First-principles data

DFT (PBEsol) gives Al5Co2Ni2Ru in No. 99 a density of states within about 0.2 eV of the Fermi level of 0.464 states/eV per atom, a spin polarisation near the Fermi level of 5.30 % and a largest spin moment on one atom of 0.292 μB.